{"formula": "OH-terminated α-cristobalite SiO2(101) with 4.9 single Si-OH groups per nm²", "case": "band of the Si-O stretch of O bonded to Mg and Si (the lower in wavenumber of 2 such; one mode per cell) at the reacting site before the step Mg-O-H* + HfCl4 → Mg-O-HfCl3* + HCl (earlier: MgCp2 binds at O-H and loses Cp as CpH, then H2O replaces the grafted group's Cp with OH, releasing CpH), cell covering 1.6 square nanometres", "xc": "GGA-PBEsol", "remark": "such values missed their lab check in r2SCAN+rVV10; other bonds also changed, which the equation doesn't show", "harmonic frequency [cm^-1]": 1029}